Calculated properties

Q: What does rev-vdW-DF2 give for a SiH2Br2 surface species on ScSi(010) with Sc and Si in the topmost layer (axis lengths c < a < b) (remark: an adsorbate has partly split; some starts fell apart, so it may be short-lived)?
A: The shortest Br-Sc distance (adsorbate Br, surface Sc) is 2.72 Å, the shortest Si-Sc distance (adsorbate Si, surface Sc) is 2.80 Å, the shortest H-Sc distance (adsorbate H, surface Sc) is 2.19 Å, the d(Br–Si) in the adsorbate is 2.78 Å and the d_max(Si-H) within the adsorbate is 1.58 Å.